Calculated properties

1. aluminum nitride, complex of a Zn atom occupying an Al lattice site and a C atom occupying a N lattice site, charge -1, spin 1/2, about C3v symmetry, nucleus: Al with 4 N at 1.89 to 1.93 Å, 2.86 Å from the atom with the most spin: r2SCAN on HSE06 geometries (remark: the isotropic part lacks core polarization) a$_{iso}$(²⁷Al) -2.07 MHz, b(²⁷Al) = (A$_{∥}$ − A$_{iso}$)/2 0.39 MHz
2. theta-aluminum oxide (C2/m), complex of a Hf atom occupying an Al lattice site and a Hf atom occupying an Al lattice site, charge +1, spin 1/2, on the Al site with 6 O at a mean 1.93 Å and the Al site with 6 O at a mean 1.93 Å, about Cs symmetry, nucleus: Al with 6 O at 1.84 to 2.01 Å, 3.01 Å from the atom with the most spin, mean of 2 alike: DD-PBE0 on HSE06 geometries (remark: the isotropic part lacks core polarization) a$_{iso}$(²⁷Al) 12.0 MHz, b(²⁷Al) = (A$_{∥}$ − A$_{iso}$)/2 0.52 MHz